DFT results

HSE06+SOC predicts that free carriers (electrons) in ThSe$_{3}$ [P2$_{1}$/m] has a S (300 K, doping 1e+18 cm⁻³) of -536 μV/K, a S (300 K, doping 1e+19 cm⁻³) of -341 μV/K, a S (300 K, doping 1e+20 cm⁻³) of -167 μV/K and a S (300 K, doping 1e+21 cm⁻³) of -43 μV/K.
HSE06+SOC predicts that p-type conduction in Bi$_{3}$CuS$_{5}$ [C2/m] has a S (300 K, doping 1e+18 cm⁻³) of 444 μV/K, a S (300 K, doping 1e+19 cm⁻³) of 248 μV/K, a S (300 K, doping 1e+20 cm⁻³) of 79 μV/K and a S (300 K, doping 1e+21 cm⁻³) of 52 μV/K.
r²SCAN+SOC predicts that holes in BiIrTe [P213] (remark: The undoped crystal's own electrons and holes change the coefficient by 10 μV/K or more up to 10¹⁸ per cm³ at 600 K and up to 10¹⁹ at 900 K, and the second set's often at heavier doping and lower temperature too. Those values hang on the gap, and on giving electrons and holes the same relaxation time. r2SCAN usually makes a gap too narrow. HSE06 gives these bands a gap of 0.86 eV) has a S (300 K, doping 1e+18 cm⁻³) of 506 μV/K, a S (300 K, doping 1e+19 cm⁻³) of 311 μV/K, a S (300 K, doping 1e+20 cm⁻³) of 138 μV/K and a S (300 K, doping 1e+21 cm⁻³) of 48 μV/K.
r²SCAN+SOC gives free carriers (electrons) in CaYAgSe$_{3}$ [P2$_{1}$/m] (remark: The undoped crystal's own electrons and holes change the coefficient by 10 μV/K or more up to 10¹⁸ per cm³ at 900 K, and the second set's often at heavier doping and lower temperature too. Those values hang on the gap, and on giving electrons and holes the same relaxation time. r2SCAN usually makes a gap too narrow. HSE06 gives these bands a gap of 1.52 eV) a S (300 K, doping 1e+18 cm⁻³) of -415 μV/K, a S (300 K, doping 1e+19 cm⁻³) of -224 μV/K and a S (300 K, doping 1e+20 cm⁻³) of -78 μV/K.
HSE06+SOC gives p-type conduction in AlN [R3m] a S (300 K, doping 1e+18 cm⁻³) of 615 μV/K, a S (300 K, doping 1e+19 cm⁻³) of 418 μV/K, a S (300 K, doping 1e+20 cm⁻³) of 238 μV/K and a S (300 K, doping 1e+21 cm⁻³) of 113 μV/K.
r²SCAN+SOC predicts that p-type conduction in sarcopside-type Mg$_{3}$(PO$_{4}$)$_{2}$ (remark: The holes are so heavy that they may hop rather than move in bands, which the calculation assumes) has a S (300 K, doping 1e+18 cm⁻³) of 800 μV/K, a S (300 K, doping 1e+19 cm⁻³) of 602 μV/K, a S (300 K, doping 1e+20 cm⁻³) of 403 μV/K and a S (300 K, doping 1e+21 cm⁻³) of 204 μV/K.
r²SCAN+SOC predicts that p-type conduction in Pt(SO$_{4}$)$_{2}$ [C2/m] (remark: The holes are so heavy that they may hop rather than move in bands, which the calculation assumes) has a S (300 K, doping 1e+18 cm⁻³) of 766 μV/K, a S (300 K, doping 1e+19 cm⁻³) of 568 μV/K, a S (300 K, doping 1e+20 cm⁻³) of 370 μV/K and a S (300 K, doping 1e+21 cm⁻³) of 175 μV/K.
r²SCAN+SOC gives free carriers (electrons) in In$_{2}$Te$_{3}$ [I4$_{1}$md] a S (300 K, doping 1e+18 cm⁻³) of -508 μV/K, a S (300 K, doping 1e+19 cm⁻³) of -312 μV/K, a S (300 K, doping 1e+20 cm⁻³) of -138 μV/K and a S (300 K, doping 1e+21 cm⁻³) of -41 μV/K.
HSE06+SOC predicts that electron carriers in KNaTeO3·3H2O [P31c] has a S (300 K, doping 1e+18 cm⁻³) of -639 μV/K, a S (300 K, doping 1e+19 cm⁻³) of -441 μV/K, a S (300 K, doping 1e+20 cm⁻³) of -247 μV/K and a S (300 K, doping 1e+21 cm⁻³) of -78 μV/K.
r²SCAN+SOC gives free carriers (electrons) in ordered CaZr$_{0.5}$Ti$_{0.5}$GeO$_{5}$ [P$\bar{1}$] a S (300 K, doping 1e+18 cm⁻³) of -708 μV/K, a S (300 K, doping 1e+19 cm⁻³) of -510 μV/K, a S (300 K, doping 1e+20 cm⁻³) of -314 μV/K and a S (300 K, doping 1e+21 cm⁻³) of -126 μV/K.
r²SCAN+SOC gives free carriers (electrons) in NaCu$_{3}$Te$_{2}$ [R$\bar{3}$m] (remark: The undoped crystal's own electrons and holes change the coefficient by 10 μV/K or more up to 10¹⁸ per cm³ at 600 K and up to 10¹⁹ at 900 K, and the second set's often at heavier doping and lower temperature too. Those values hang on the gap, and on giving electrons and holes the same relaxation time. r2SCAN usually makes a gap too narrow. HSE06 gives these bands a gap of 0.79 eV) a S (300 K, doping 1e+18 cm⁻³) of -215 μV/K, a S (300 K, doping 1e+19 cm⁻³) of -77 μV/K and a S (300 K, doping 1e+20 cm⁻³) of -76 μV/K.
HSE06+SOC predicts that free carriers (electrons) in BaCaZnP$_{2}$ [Cmc2$_{1}$] has a S (300 K, doping 1e+18 cm⁻³) of -392 μV/K, a S (300 K, doping 1e+19 cm⁻³) of -203 μV/K and a S (300 K, doping 1e+20 cm⁻³) of -65 μV/K.